Compound, Space group, Case, Method, Volume [Å³/atom]
LaTaN2O, Fmmm, "biaxial ε∥ = +1.5%, (100) plane", DFT (PBEsol), 13
Fe8Li3ZnGe4, I4/mmm, -, MACE-MPA-0 (machine-learned potential), 12
V2Cu5Pd, P-4m2, -, DFT (PBEsol), 12
HfZr2NbO8, I4/mmm, -, MACE-MPA-0 (machine-learned potential), 11